| Formula | Space group | System | Theory | Remark | Result |
|---|---|---|---|---|---|
| magnesium metastannate | C2/m | - | DFT-PBEsol | - | volume 12.3 Å^3/atom |
| Sc3AlN4 | R-3m | - | r2SCAN+D3(BJ)-ATM | - | calculated E_gap 0.61 eV |
| LaCuSTe | P2₁/c | under biaxial strain of -0.75% in the (010) plane | HSEsol | - | calculated E_gap 1.01 eV |
| LuYAl₂O₆ | P4/mmm | - | DFT-PBEsol | - | direction-averaged hole mass mh (harmonic mean) 0.728 m_0; GH 148.3 GPa; Hill-averaged Young's modulus 362.9 GPa; elastic tensor component C11 413.0 GPa; elastic tensor component C12 122.4 GPa |
| Mg2SiO4 | Fd-3m | - | mBJ | - | electron band mass 0.44 m_0 |
| In2AlP2As | P3m1 | - | DFT-r2SCAN | - | elastic tensor component C33 139.8 GPa; elastic tensor component C44 31.37 GPa; ν_VRH 0.280; HV (empirical estimate) 5.504 GPa; polycrystalline longitudinal sound velocity 5.201 km/s; aggregate shear-wave velocity VS 2.876 km/s |
| ordered Cd₀.₅Zn₀.₅O | Pmc2₁ | +2.25% (010) biaxial strain, out-of-plane dimension fixed | PBE+D3(BJ) | - | minimum optical phonon frequency ω_min at the Γ point (imaginary modes negative) 61.20 1/cm |
| Ti₄AlN₅ | R-3m | - | SevenNet-l3i5 (machine-learned potential) | - | heat of formation -1.65 eV per atom |
| LaLuIn2O6 | R32 | on the lattice of LaBiIn2O6 | DFT-HSE06 | - | calculated E_gap 3.97 eV |
| Sc₅InN₆ | P-3m1 | - | DFT-r2SCAN | - | heat of formation -1.80 eV per atom |
| germanium tetrabromide | P-43m | +4.5% (001) biaxial strain, out-of-plane dimension fixed | r2SCAN+D3(BJ) | - | elastic strain energy 3.577 meV per atom; average in-plane stress (tensile positive) 0.340 GPa |
| AlB₂N₃ | Cmc2₁ | under 4 GPa | DFT-r2SCAN | - | volume 7.1 Å^3/atom |
| Tl₆CoO₄ | P4₂/nmc | - | DFT-r2SCAN | - | magnetic moment per atom 0.28 μ_B/atom |
| ordered Ta₀.₅Nb₀.₅ | Pm-3m | - | DFT-PBEsol | without LO-TO splitting | highest optical phonon frequency at Γ 199 1/cm |
| PtTiN2 | R-3m | at 15 GPa | DFT-PBEsol | - | volume 9.8 Å^3/atom |
| TeCr₃O₈ | Pm | - | DFT-PBE | - | calculated E_gap 0.00 eV |